Q: What does PET-OMAD-S+D3(BJ) (machine-learned potential) give for Hg3Bi2S2Cl8 [C2/m]?
A: The formation enthalpy is -0.84 eV/atom.

Q: What does PBEsol give for CaCd2S3 [Cmmm]?
A: The formation enthalpy is -0.79 eV/atom.

Task: estimate the LDA result for tetrairon nitride (Fe<sub>4</sub>N) [Pm-3m, cubic].
Answer: formation enthalpy -0.21 eV/atom
When it is measured, the formation enthalpy is -0.0221 eV/atom (298 K).

Task: estimate the PBE result for NiCu [Cmmm] (remark: doubtful: it includes the strain energy of another functional's geometry).
Answer: formation enthalpy 0.09 eV/atom

Task: estimate the SCAN result for PtCd<sub>2</sub> intermetallic [Fm-3m, cubic] (remark: doubtful: it includes the strain energy of another functional's geometry).
Answer: formation enthalpy -0.31 eV/atom

Q: What does WC give for MoAs [I41md] (remark: doubtful: it includes the strain energy of another functional's geometry)?
A: The formation enthalpy is -0.22 eV/atom.

Task: estimate the PBEsol result for InBPAs [Ima2].
Answer: formation enthalpy 0.13 eV/atom

Q: What does PBE give for TaNbSe3 [P21/m]?
A: The formation enthalpy is -0.81 eV/atom.